Calculated properties

Within r²SCAN on HSE06 geometries, Mg on Hf's site next to N on O's site in HfO2 in Pca21 (charge +2, spin 1/2, on the O site with 3 Hf at a mean 2.10 Å, about C1 symmetry, nucleus: Hf with 6 O at 2.05 to 2.22 Å and 1 N at 2.31 Å, 2.31 Å from the atom with the most spin) (remark: the electron may be partly the host's own) is found to have an atomic spin population (Voronoi partitioning) of 0.006 electrons.

Within r²SCAN on HSE06 geometries, S on C's site next to interstitial C in 4H-SiC in P63mc (4H polytype, charge +1, spin 1/2, on the hexagonal site of C, about C1 symmetry, nucleus: C with 4 Si at 1.86 to 1.89 Å, 2.91 Å from the atom with the most spin) is found to have an atomic spin population (Voronoi partitioning) of 0.026 electrons.

Within DD-PBE0 on HSE06 geometries, Mn_{i}–Ga_{Si} in Si (charge +1, spin 5/2, about C3v symmetry, nucleus: Si with 4 Si at 2.35 to 2.36 Å, 4.48 Å from the atom with the most spin, mean of 6 alike) is found to have an atomic spin population (Voronoi partitioning) of 0.010 electrons.